We ran transition-state theory on ωB97M-V//r²SCAN+rVV10 on the reaction [C2H3O2]* + HfCp(OMe)3 → OMe* + [C2H3O2]Hf(C5H5)(OMe)2 (HfCp(OMe)3 = (cyclopentadienyl)trimethoxohafnium) at a full inhibitor layer of acetic acid (bound by AcOH + NH2* → C2H3O2* + NH3; 4.3 per nm²) on amorphous Si3N4, surface groups: 4.3 NH2/nm² + 4.3 NH/nm² (1.16 nm² supercell, gas pressure 10 Pa) (remark: not checked against measurements; a higher saddle may lie on the way; from a constrained structure, not a true saddle; its edge-sharing tetrahedra may be unusually reactive; one patch of a glass that a learned potential made; the slab has a lower form; with estimated vibrations) and found that its lg(k/s⁻¹) for the reaction starting from the adsorbed state, 250 °C is 0.1. When the reaction C-H* + RuO4 → C-(RuO4·H)* at a full inhibitor layer of butanoic acid (bound by nPrCOOH + OH* → C4H7O2* + H2O; 0.7 per nm²) on SiOCH, modeled as methylated amorphous SiO2 with 2.8 Si-CH3 and 1.4 OH per nm² (1.45 nm² supercell, gas pressure 10 Pa) is calculated with transition-state theory on rev-vdW-DF2//r²SCAN+rVV10 (remark: not checked against measurements; one patch of a glass that a learned potential made; the slab may have a lower form; with estimated vibrations), the lg(k/s⁻¹) for the reaction starting from the adsorbed state, 250 °C is 1.5.